At the EAM (force field) level, rhombohedral Co3PtCu (R3m) shows a Hill shear modulus of 52.97 GPa, an E_VRH of 143.1 GPa, a single-crystal elastic constant C11 of 250.3 GPa, a single-crystal elastic constant C12 of 126.5 GPa, a single-crystal elastic constant C13 of 104.5 GPa and a single-crystal elastic constant C33 of 269.0 GPa.

According to DFT (PBEsol), trigonal MgZn5Se2Te4 (P3m1) (on the lattice of MgCd5Se2Te4) has a Hill shear modulus of 17.11 GPa, an E_VRH of 40.39 GPa, a single-crystal elastic constant C11 of 42.63 GPa, a single-crystal elastic constant C12 of 11.62 GPa and a single-crystal elastic constant C13 of 6.45 GPa.

At the PET-OMat-S (machine-learned potential) level, CaNiCoC2 (I-4m2) shows a Hill shear modulus of 55.44 GPa, an E_VRH of 143.6 GPa, a single-crystal elastic constant C11 of 279.5 GPa, a single-crystal elastic constant C12 of 72.87 GPa, a single-crystal elastic constant C13 of 58.30 GPa and a single-crystal elastic constant C33 of 155.8 GPa.

According to PET-OMAD-S (machine-learned potential), tetragonal Sr2Ca2Sb2S (I4/mmm) has a Hill shear modulus of 25.62 GPa, an E_VRH of 63.22 GPa, a single-crystal elastic constant C11 of 95.03 GPa, a single-crystal elastic constant C12 of 11.00 GPa, a single-crystal elastic constant C13 of 13.91 GPa and a single-crystal elastic constant C33 of 88.39 GPa.

According to DFT-LDA, monoclinic AuS (C2/m) (remark: doubtful: it relaxed to a cell whose proportions differ from the given one's by over 8%) has a Hill shear modulus of 13.02 GPa, an E_VRH of 35.71 GPa, a relative energy E_rel (reference: P21/c structure) of -1.87 meV atom⁻¹ and a Poisson's ratio ν_H in the Hill approximation of 0.372.

At the PET-MAD-S 1.6+D3(BJ) (machine-learned potential) level, monoclinic Sr2MgBr6 (C2/m) shows a Hill shear modulus of 13.78 GPa, an E_VRH of 35.02 GPa and a Poisson's ratio ν_H in the Hill approximation of 0.271.

At the PET-OMat-S (machine-learned potential) level, monoclinic Ca2CoZnO6 (C2/m) shows a Hill shear modulus of 22.08 GPa, an E_VRH of 62.72 GPa, a Poisson's ratio ν_H in the Hill approximation of 0.420, a longitudinal wave velocity of the polycrystalline aggregate of 5.987 km/s, a shear sound speed (polycrystalline) of 2.224 km/s and an elastic-constant Debye temperature T_D of 336.2 K.

At the MACE-MPA-0 (machine-learned potential) level, cubic CuRuFeAl (F-43m) shows a Hill shear modulus of 41.83 GPa, an E_VRH of 115.9 GPa, a single-crystal elastic constant C11 of 174.0 GPa, a single-crystal elastic constant C12 of 164.8 GPa, a single-crystal elastic constant C44 of 118.2 GPa and a Poisson's ratio ν_H in the Hill approximation of 0.385.

At the PET-OMAD-S+D3(BJ) (machine-learned potential) level, rhombohedral HgAl4As4Se (R3m) shows a Hill shear modulus of 31.22 GPa, an E_VRH of 81.40 GPa, a single-crystal elastic constant C11 of 115.1 GPa, a single-crystal elastic constant C12 of 46.69 GPa, a single-crystal elastic constant C13 of 41.34 GPa and a single-crystal elastic constant C33 of 133.6 GPa.

At the PET-OMat-S (machine-learned potential) level, hexagonal YIr3Si2 (P6/mmm) shows a Hill shear modulus of 110.8 GPa, an E_VRH of 281.4 GPa, a single-crystal elastic constant C11 of 345.3 GPa, a single-crystal elastic constant C12 of 96.97 GPa, a single-crystal elastic constant C13 of 139.2 GPa and a single-crystal elastic constant C33 of 410.2 GPa.

At the PET-OMat-S (machine-learned potential) level, Zr3NbN (Pm-3m) shows a Hill shear modulus of 62.26 GPa, an E_VRH of 164.5 GPa, a single-crystal elastic constant C11 of 218.7 GPa, a single-crystal elastic constant C12 of 120.1 GPa, a single-crystal elastic constant C44 of 72.77 GPa and a Poisson's ratio ν_H in the Hill approximation of 0.321.

At the SevenNet-l3i5 (machine-learned potential) level, orthorhombic TaTiMn (Imma) shows a Hill shear modulus of 53.37 GPa, an E_VRH of 146.9 GPa, a Poisson's ratio ν_H in the Hill approximation of 0.377, a longitudinal wave velocity of the polycrystalline aggregate of 5.075 km/s, a shear sound speed (polycrystalline) of 2.257 km/s and an elastic-constant Debye temperature T_D of 307.5 K.

At the SOGGA level, monoclinic Ti2CdBr4 (C2/m) shows a Hill shear modulus of 10.96 GPa, an E_VRH of 27.08 GPa, a Poisson's ratio ν_H in the Hill approximation of 0.236, a longitudinal wave velocity of the polycrystalline aggregate of 2.606 km/s, a shear sound speed (polycrystalline) of 1.532 km/s and an elastic-constant Debye temperature T_D of 168.9 K.

According to PET-OMat-S (machine-learned potential), cubic Mn2FeAl (Fm-3m) (remark: not the ground state) has a Hill shear modulus of 74.53 GPa, an E_VRH of 178.4 GPa, a single-crystal elastic constant C11 of 133.7 GPa, a single-crystal elastic constant C12 of 80.30 GPa, a single-crystal elastic constant C44 of 143.7 GPa and a Poisson's ratio ν_H in the Hill approximation of 0.197.

According to MACE-MPA-0 (machine-learned potential), LuHfNi2Ga4 (Amm2) has a Hill shear modulus of 62.21 GPa, an E_VRH of 158.5 GPa, a Poisson's ratio ν_H in the Hill approximation of 0.274, a longitudinal wave velocity of the polycrystalline aggregate of 4.513 km/s, a shear sound speed (polycrystalline) of 2.519 km/s and an elastic-constant Debye temperature T_D of 332.2 K.

According to rVV10, trigonal VPtSSe3 (P3m1) (remark: doubtful: the cell is unstable against strain in DFT) has a Hill shear modulus of 19.06 GPa, an E_VRH of 50.78 GPa, a single-crystal elastic constant C11 of 104.8 GPa, a single-crystal elastic constant C12 of 59.53 GPa, a single-crystal elastic constant C13 of 30.91 GPa and a single-crystal elastic constant C33 of 50.14 GPa.